DFT results

FeNb4Si (No. 124), (001) face, terminated by a half layer of FeSi over 4 Nb by r2SCAN => electron work function 4.29 eV
Mn2MoP12 (No. 15), (10-1) face, terminated by P over 3 P by r2SCAN => electron work function 5.29 eV